With r2SCAN+U, we obtain for CuNiVO4 in P-1 a density of 3.99 g/cm³ and an energy above competing phases of 42 meV/atom. Calculations on RaHfS3 in Pnma with r2SCAN+rVV10 yield a density of 6.65 g/cm³, an energy above competing phases of -13 meV/atom and a cohesive energy of 5.65 eV/atom. Calculations on LiGe2(AsO4)3 in R-3c with r2SCAN+rVV10 yield a density of 4.24 g/cm³, an energy above competing phases of 43 meV/atom and a cohesive energy of 4.53 eV/atom. With r2SCAN, we obtain for WAlCN in P63mc a density of 10.48 g/cm³, an energy above competing phases of 355 meV/atom and a cohesive energy of 6.54 eV/atom. With r2SCAN+U, we obtain for CaV3O4 in Pmma a density of 4.87 g/cm³ and an energy above competing phases of 88 meV/atom. Calculations on Cu2VI5 in Cm with revTPSS yield a density of 5.48 g/cm³ and a states at Fermi level of 0.55 per eV per atom. With r2SCAN, we obtain for perovskite CdSnO3 a density of 7.65 g/cm³, an energy above competing phases of 9 meV/atom and a cohesive energy of 4.21 eV/atom. Experimentally, it has a density of 7.615 g/cm³ (perovskite type, X-ray cell volume). Calculations on Al2Ta3Si2S12 in P-62m with r2SCAN yield a density of 4.44 g/cm³, an energy above competing phases of 55 meV/atom, a cohesive energy of 5.03 eV/atom and a states at Fermi level of 0.30 per eV per atom. With PBEsol, we obtain for Zr3Os3BP2 in P-62m a density of 11.70 g/cm³ and a states at Fermi level of 0.33 per eV per atom. Calculations on Sr3PtSn2O9 in P2_1/c with r2SCAN yield a density of 7.16 g/cm³, an energy above competing phases of 22 meV/atom and a cohesive energy of 5.08 eV/atom. With r2SCAN, we obtain for TiSn2O6 in P42/mnm a density of 6.10 g/cm³, an energy above competing phases of 33 meV/atom and a cohesive energy of 5.46 eV/atom. With r2SCAN, we obtain for Ba3CaAl8O16 in P-31m a density of 4.03 g/cm³, an energy above competing phases of 7 meV/atom and a cohesive energy of 6.27 eV/atom.